Compound & Symmetry & Case & Method & Remark & Result \\
\hline
Hf1 S4 V1 & - & freestanding sheet & HSEsol & - & net magnetization 0.17 μ_B/atom \\
β-GaAlO$_{3}$ (001) & - & 5.6 Å thin film & PBE & - & ionization potential (IP) 6.82 eV \\
ordered Sn$_{0.1}$Ge$_{0.9}$ & Cm, No. 8 & P atom occupying a Ge lattice site ($\mathrm{P_{Ge}}$) (site 8 of 9), 1/27 substitution & r²SCAN & doubtful: it includes the strain energy of another functional's geometry & substitution energy E$_{sub}$ 0.70 eV \\
Fe3 In1 O6 & R3, No. 146 & Mg atom occupying an In lattice site ($\mathrm{Mg_{In}}$), 1/4 substitution & PBEsol & - & unit-cell edge length a 5.080 Å; c-axis lattice parameter 13.74 Å; ⟨d⟩ from the doped site to its 6 NNs 2.115 Å; change in cell volume per atom -1.894 % \\
C1 Te2 Ti2 & I4/mmm, No. 139 & P atom occupying a Te lattice site ($\mathrm{P_{Te}}$), 1/10 substitution & rVV10 & - & near-Fermi-level density of states (DOS, window half-width ≈ 0.4 eV) 0.636 states/eV per atom \\
ordered NiGe$_{0.5}$Si$_{0.5}$ & P2$_{1}$, No. 4 & - & PBE & - & enthalpy of formation -0.26 eV/atom \\
C3 Nb1 Si2 & P3m1, No. 156 & B atom occupying a C lattice site ($\mathrm{B_{C}}$) (site 2 of 6), with 5.56% boron & rSCAN & - & near-Fermi-level density of states (DOS, window half-width ≈ 0.4 eV) 0.266 states/eV per atom \\
Zr3CN2 & P-3m1 & (10-10) surface, 11.3 Å film & PBEsol & - & workfunction 3.56 eV \\
1T-CrTe$_{2}$ & - & freestanding sheet, 1 monolayer & RPBE & - & near-Fermi-level density of states (DOS, window half-width ≈ 0.2 eV) 0.576 states/eV per atom; spin polarization ratio near the Fermi energy 66.19 %; highest spin magnetic moment among all atomic sites 2.553 μB \\
TiGeSi & C2/c & (001) surface, 10.8 Å film & PET-OMAD-S (machine-learned potential) & - & surface energy per unit area 1.80 J m⁻² \\
Bi1 Ge2 Sb1 Te5 (010) & Cm, No. 8 & 12.1 Å thin film & r²SCAN & - & calculated band gap E$_{g}$ 0.57 eV \\
C1 Mo2 N2 Nb1 (11-20) & P3m1, No. 156 & 4.4 Å thin film & PBE & - & workfunction 4.03 eV \\